First-principles data

When GeWO5 (space group I4mm) (at 20 GPa) is calculated with PBE+SOC, the volume is 14 A^3/atom.

When AgGaTe2 (space group P-421m) is calculated with r2SCAN meta-GGA, the ΔHf is -0.1 eV atom⁻¹. When AgGaTe2 (I-42d) is measured, the formation enthalpy is -119.6 kJ/mol (298 K, EMF).

We ran r2SCAN meta-GGA on Zn4MgS5 (space group I-4) and found that its computed smallest valence-to-conduction band gap at the same k-point is 2.972 eV.

When TiRuO4 (space group Cmmm) is calculated with r2SCAN meta-GGA, the density of electronic states g(E) within roughly 0.2 eV on either side of the Fermi level is 0.389 states/eV per atom, the DOS spin polarization near EF is -91.62 % and the largest local spin magnetic moment μ_spin is 1.151 Bohr magnetons.

We ran GGA-PBE on Au4Li (space group R-3m) (-1.5% biaxial strain in the (0001) plane) and found that its (0001) out-of-plane strain is 2.370 %.

We ran PET-MAD-S 1.6 (machine-learned potential) on GeSb2Te4 (space group I-4m2) and found that its volume is 32 A^3/atom.

We ran DFT-LDA on InNi2Ti2P (space group R3m) and found that its ΔHf is -0.6 eV atom⁻¹.

When Ni3Co3GeSi2 (space group Pm) is calculated with MACE-MPA-0 (machine-learned potential) (remark: without LO-TO splitting), the highest optical phonon frequency at Γ is 433 cm^-1.